| Compound | Symmetry | System | Method | Remark | Result |
|---|---|---|---|---|---|
| 5-layer stack of WS2 in AbA BcB CaC BcB CbC stacking | - | bottom-up stacking notation, uppercase anions | r2SCAN+rVV10 | - | cell parameter a (kept at the isolated-layer value) 3.173 angstrom |
| reaction Rh(Cp)* + H* → Rh* + CpH* on Si-terminated MnP-type RhSi(011) (axes b < a < c) | - | - | RPBE//rev-vdW-DF2 | the path may rise further; only an estimate, as no saddle converged | energy barrier measured from the isolated adsorbed reactants 2.51 eV |
| R3m-phase InGaZnO4 doped on the Zn site at Sc/(Sc + Zn) = 25 at.% (3.1×10²¹ Sc atoms/cm³) | - | crystal with Ga and Zn in separate layers, periodic array of neutral dopants, at the undoped r2SCAN lattice, site symmetry 3m | r²SCAN | not checked against measurements | avg. NN bond length at the Sc atom 2.002 angstrom; smallest interatomic separation between Sc and its nearest neighbors (NN) 2.000 angstrom; maximum Sc–ligand bond length 2.009 angstrom; shift of Sc away from its nominal lattice site 0.07 angstrom; mean undoped-host bond length at the substitution site 1.987 angstrom |
| gas-phase dissociation FeCp(SiH3)(CO)⁻ → FeCp(CO) + SiH3⁻ | - | - | ωB97M-V//ωB97X-D3(BJ) | not checked against measurements | dissociation energy (T = 0 K) 2.10 eV |
| a-Ga-Zn-O (cation ratio Ga:Zn = 2:1) | - | 15 non-hydroxyl O atoms (those within 4 Å of the defect) at an O vacancy holding two H (charge +2; as one H on metal and a hydroxyl; the missing O was bonded to 3 Ga; nearest metals Ga at 1.6 Å, Ga at 2.0 Å, Ga at 2.7 Å, Ga at 3.4 Å and Ga at 3.4 Å) | r²SCAN | not checked against measurements; a learned potential made the glass; includes a lasting rearrangement of the glass; without the cell's charged background, about 0.2 eV higher per unit of positive charge | mean O 1s ΔBE (initial state, same atoms, defective minus defect-free) 0.00 eV |
| hexagonal niobium disilicide | P6222, No. 180 | complex of one Nb atom on an Si site and one Si vacancy | PBEsol + transition-state theory with r2SCAN vibrations | the same calculation in r2SCAN missed its lab check on diffusion in compounds; a lower path may exist | log10 of the defect diffusivity in the basal plane in cm²/s at 300 °C -21.4 |
| CpH* on CoAl(110) (Al/Co termination) | - | - | rev-vdW-DF2 | - | change in zero-point energy upon adsorption 0.03 eV; Bader charge on the adsorbate (net) -0.79 e; ΔWF on adsorption, 0.91 nm² per adsorbate -0.87 eV; wavenumber of the stiffest harmonic adsorbate mode 3049 cm-1 |
| layered hexagonal (held flat) Al0.67Sc0.33N with In on 12.5% of the cation sites | - | stress-free, one quasi-random Al26Sc16In6N48 cell | r2SCAN+rVV10 | not checked against measurements | energy relative to the wurtzite phase 108.4 meV per formula unit |
| InGaZnO4 with an amorphous structure | - | Ga atom (bonded to 4 O; 3.73 Å from the defect) at an O vacancy holding one H (charge +1; as H on metal; the missing O was bonded to 3 In and 1 Zn; nearest metals Zn at 1.8 Å, In at 2.2 Å, In at 2.3 Å, In at 2.5 Å and Zn at 3.0 Å) | HSE06 on r2SCAN geometries | such values missed their lab check; a learned potential made the glass | ⁷¹Ga quadrupole coupling constant (C_Q) 12.3 MHz |
| the reaction OH* → H* + O* on Ru(0001) precovered with 5.9 I per nm² | - | 1.02 nm² cell | r2SCAN+rVV10//rev-vdW-DF2 | the same calculation in rev-vdW-DF2 missed its lab check on clean surfaces' barriers | activation barrier relative to the adsorbed reactant 1.31 eV; reverse reaction barrier with respect to separately adsorbed products 1.60 eV; change in apparent activation energy relative to the clean surface, both measured from the gas phase 0.78 eV |
| amorphous In-Zn oxide (In:Zn = 1:3) | - | Zn atom (bonded to 4 O; 3.25 Å from the defect) at an O vacancy holding two H (charge 0; as two H on metals; the missing O was bonded to 1 In and 3 Zn; nearest metals Zn at 2.1 Å, Zn at 2.1 Å, Zn at 2.3 Å, In at 2.3 Å and Zn at 3.2 Å) | LAK on r2SCAN geometries | such values missed their lab check; a learned potential made the glass | ⁶⁷Zn quadrupole coupling constant (C_Q) 17.4 MHz |
| CH3NCH2(ads) on Al-terminated CuAl2(001), θ phase | - | - | rev-vdW-DF2 | this method missed its lab check on binding energies | harmonic free energy of adsorption at 10 Pa and 200 °C -1.01 eV; harmonic free energy of adsorption at 10 Pa and 300 °C -0.73 eV; harmonic free energy of adsorption at 10 Pa and 400 °C -0.46 eV |
| amorphous indium gallium zinc oxide with an atomic ratio of In:Ga:Zn = 1:4:1 | - | In atom (neighbours O at 2.02, 2.06, 2.08, 2.20 and 2.56 Å; nearest metal Ga at 3.33 Å), non-defective cell, melt-quench realization 1 | LAK ΔSCF on r2SCAN geometries | not checked against measurements; a learned potential made the glass | XPS chemical shift ΔEb of the In 3d level relative to its mean in the defect-free film 0.11 eV |
| wurtzite AlN with 16.7% La on the cation sublattice | - | (0001) film, in-plane biaxial strain +3%, a single quasi-random Al40La8N48 configuration | r2SCAN+rVV10 | - | Al effective coordination number 3.9; mean bond length around Al 1.940 angstrom; La effective coordination number 4.2; mean bond length around La 2.373 angstrom; N effective coordination number 3.5; mean bond length around N 1.952 angstrom |
| phosphosilicate glass with one P to eight Si (modelled as Si32P4O74) | - | reaction P-O + H2 → P-H + H-O of one molecule with one P-O bond, mean over 3 typical bonds | PBE0-D3(BJ) on r2SCAN+rVV10 geometries | barely checked against measurements; the glass is a bond-switching model; probably about 0.2 eV too low, to judge by coupled cluster on molecules; the H passes by way of another atom; at some sites a higher saddle may lie on the way | ETS (vs. free gas + empty glass) 2.30 eV; activation barrier ΔE‡ referenced to the molecule's most stable precursor state at the bond 2.33 eV |
| La-substituted ZnO (P63mc, Zn-site dopant fraction 2.78%, dopant concentration 1.2×10²¹ cm⁻³) | - | periodic dopants in the neutral charge state, lattice vectors of the r2SCAN-relaxed undoped host, spin-orbit effects omitted | HSE06 on r2SCAN geometries | not checked against measurements | Fermi energy measured from the bottom of the conduction band 1.181 eV |
| zinc-blende ZnS | - | diffusion of the O_S-Vac_S complex, path: the lowest for long-range travel, charge 0 | HSE | not checked against measurements | migration energy 2.59 eV |
| bcc tungsten (110) surface beneath a thin WO3 film quenched from the melt | - | overlayer of 42 atoms/nm², configurational average (n = 2), 114 Å² surface supercell | PBEsol+SOC + Boltzmann transport | the same calculation in r2SCAN missed its lab check; a learned potential made the layer | diffuse scattering fraction 1 - p (0 for specular scattering) 0.683; one surface's contribution to (ρ − ρ0)d in a thick film, averaged over all current directions 10.76 μΩ cm nm; (ρ_film − ρ0)·t/2 for a thick film with two identical surfaces, j ∥ [001] 12.96 μΩ cm nm; (ρ_film − ρ0)·t/2 for a thick film with two identical surfaces, j ∥ [1-10] 8.55 μΩ cm nm |
| rhombohedral germanium telluride | - | W atom occupying a Ge lattice site | DD-RSH-CAM | - | minimum W–Te interatomic distance in charge state +1 2.80 angstrom; displacement of W from the lattice site in charge state +1 0.28 angstrom; minimum W–Te interatomic distance in charge state 0 2.82 angstrom; displacement of W from the lattice site in charge state 0 0.25 angstrom |
| wet-etch step in which NH3 in water breaks the Si-O bond of the SiO2 cluster model SiF3-OSiH3 | - | associative pathway, 3 additional explicit waters, etchant concentration 1 mol/L | ωB97M-V/SMD//B3LYP-D4 | this method missed its lab check; no saddle was found, so a constrained structure stands in for it | electronic energy of TS1 (Si–O bond formation) relative to the isolated reactants -23.8 kJ/mol |
| bare Al(100) | - | recoil ejection of Al from the surface, kick along the outward normal to the Al atom, which has 8 Al-Al bonds to the surface and is outermost, 1.27 nm² cell at 0 K, one trajectory after a recoil of 4.473 eV | r2SCAN molecular dynamics | - | normal translational energy En of Al at time 9.34 fs 4.21 eV; normal translational energy En of Al at time 19.43 fs 3.70 eV; normal translational energy En of Al at time 28.42 fs 3.22 eV; normal translational energy En of Al at time 40.16 fs 2.61 eV; normal translational energy En of Al at time 53.35 fs 2.00 eV; normal translational energy En of Al at time 65.9 fs 1.52 eV |
| Si(100)-(2×1), with one OH and one H on each dimer, and every OH on the same side of the row | - | C atom (in C9H24HfN3; bonded to 3 H and C; one of 3 alike) of the adsorbed product of the step O-H* + Hf(NEtMe)4 → O-Hf(NEtMe)3* + HNEtMe, coverage 0.85 per nm² | HSE06 ΔSCF on r2SCAN+rVV10 geometries | its lab check passed, but had no case like this; the product may have lower forms | C 1s core-level binding energy (CLBE, from the surface's pre-adsorption vacuum level, aligned to one measured peak) 289.39 eV |
| amorphous indium gallium zinc oxide with an atomic ratio of In:Ga:Zn = 3:2:1 | - | In atom (neighbours O at 2.10, 2.12, 2.12, 2.17 and 2.19 Å; nearest metal Ga at 3.00 Å; 3.94 Å from the defect) at an O vacancy (charge +1; the missing O was bonded to 1 In, 1 Ga and 2 Zn; nearest metals Ga at 1.9 Å, Zn at 2.2 Å, Zn at 2.2 Å, In at 2.4 Å and In at 3.5 Å) | r²SCAN | a learned potential made the glass; it may ionize in a larger cell; this form is never the stable one in HSE06 | site-projected s spin magnetisation (PAW sphere) 0.004 electrons; p-projected spin density integrated over the atomic PAW sphere 0.001 electrons; net spin of d character in the atom's projector augmented-wave sphere 0.001 electrons |
| Ti at the Σ11 (332)[1-10] symmetric tilt grain boundary in fcc Cu | - | one solute atom per 1.20 nm² | r²SCAN | only its sign was checked against measurements | change in Griffith work of interfacial separation per solute atom (Rice-Wang, negative if embrittling), solute at the energetically preferred site on either fracture surface 0.12 eV; segregation-induced change in ideal work of fracture per unit area, solute at its most stable site on either fracture surface 0.02 J m⁻² |
| polar orthorhombic (Pca21) ZrO2 with Ca on 3.12% of the cation sites and Ta on 6.25% of the cation sites | - | stress-free, one quasi-random Zr29Ta2CaO64 cell | HSE | not checked against measurements | one third of the trace of the optical dielectric tensor 4.68 |
| amorphous indium gallium zinc oxide with an atomic ratio of In:Ga:Zn = 5:1:3 | - | O atom (bonded to 4 In; 3.53 Å from the defect) at an O vacancy (charge 0; the missing O was bonded to 2 In and 2 Zn; nearest metals Zn at 1.7 Å, Zn at 1.8 Å, In at 2.4 Å, In at 2.7 Å and Zn at 2.7 Å) | HSE06 on r2SCAN geometries | such values missed their lab check; a learned potential made the glass | C_Q(¹⁷O) -1.30 MHz |
| initially bare rutile TiO2(110), after adsorbing 2.6 HBr per nm² | - | 1.15 nm² cell | RPBE//r2SCAN+rVV10 | sensitive to the slab's thickness | shift of the vacuum level from the unmodified surface, relative to the potential deep in the slab 0.50 eV |
| amorphous Al2O3 with 7.2 OH per nm² | - | reaction [C8H17S]* + Mo(CO)6 → [C8H17S]Mo(CO)5* + CO at a full inhibitor layer of 1-octanethiol (bound by OctSH + OH* → C8H17S* + H2O; 4.5 per nm²), less one molecule per cell,, 1.11 nm² cell, gas at 10 Pa | transition-state theory on ωB97M-V//r2SCAN+rVV10 | not checked against measurements; an unconfirmed saddle; one patch of a glass that a learned potential made; the slab has a lower form; with estimated vibrations | Arrhenius activation energy referenced to the adsorbed state at 250 °C 2.70 eV; log10 of the rate constant from the adsorbed state in s⁻¹ at 250 °C -13.8; common logarithm of the rate coefficient for the reverse process (per second) at 250 °C -3.2; log10 γ (γ = reaction probability per collision) at 250 °C -26.7 |
| dissociative attachment of a free electron to AsHI (gas phase, products AsI⁻ and H) | - | - | CCSD(T)//ωB97X-D3(BJ) | not checked against measurements | reaction threshold energy from thermochemistry at 0 K 1.22 eV |
| [Ti(C6H5O7)(OH)(H2O)2] species in an aqueous medium | - | distorted octahedral, singlet, ligand bound by 1 alcohol O and 2 carboxyl O, protonated at carboxyl O; ligand, in any protonation state: citrate | B3LYP-D4/C-PCM with no outer waters | - | O-H bond distance (most positive H) 0.971 angstrom; vibrational ZPE 475.4 kJ/mol; coordination number of Ti 6 |
| an adlayer of Cp on Al-terminated γ-TiAl(110) | - | 1.37 nm² cell | optB88-vdW//rev-vdW-DF2 | not checked against measurements | E_form per adsorbate (mean, 0.7 nm⁻², reference states CH4(g), H2(g)) 5.24 eV; E_form per adsorbate (mean, 1.5 nm⁻², reference states CH4(g), H2(g)) 5.23 eV; E_form per adsorbate (mean, 2.2 nm⁻², reference states CH4(g), H2(g)) 5.29 eV; E_form per adsorbate (mean, 2.9 nm⁻², reference states CH4(g), H2(g)) 5.32 eV; E_form per adsorbate (mean, 3.7 nm⁻², reference states CH4(g), H2(g)) 5.47 eV |
| Pb2ZrTiO6 | R3m | F on O's site, on the 9b site with 1 Ti + 1 Zr neighbours at a mean 2.05 Å | HSE | a further charge may be stable; this method missed its lab check | upper limit of the stable charge-state range 1 e; lowest stable charge state 0.00 e |